Calculated properties

Pd<sub>8</sub>Cu<sub>2</sub>In intermetallic (C2/m), (100) surface, 13.2 Å slab; r2SCAN; γ<sub>surf</sub> 1.8 J/m^2
tantalum platinum telluride (TaPtTe<sub>5</sub>) (Cmcm), ultrathin sheet, 2L; rev-vdW-DF2; electron work function 4.9 eV